According to DD-PBE0 on HSE06 geometries, a cadmium dopant on a gallium site next to an indium dopant on a gallium site (CdGa–InGa) in GaN (gallium mononitride) (charge 0, spin 1/2, about Cs symmetry, nucleus: Ga with 4 N at 1.94 to 1.95 Å, 4.36 Å from the atom with the most spin, mean of 2 alike) (remark: the isotropic part lacks core polarization) has a Fermi contact term for ⁶⁹Ga of -10.8 MHz and a b(⁶⁹Ga) (axial hf term, A∥ = a + 2b) of 0.71 MHz.